According to HSE, Al2ZnMgGeTe3 (Pc) has a net moment of 0.00 μB per atom.
According to r²SCAN, Sn2Rh3Y (P6/mmm) has an energy of formation of -0.64 eV per atom.
At the r2SCAN+rVV10 level, GaTc2V(210) surface (Fm-3m) shows a work function of 4.42 eV.
According to r²SCAN, dilead trioxide (Pb2O3) (P21/c) has a shear modulus of 20 GPa and a Young's modulus of 49 GPa.